Simulation summary

compound	method	differential O adsorption energy at the final coverage [eV]	average O adsorption energy [eV]
O/Rh(111) (ε = -2%, 5 L O2 dosed at 390 K)	BEEF-vdW (VASP)	-1.62	-1.70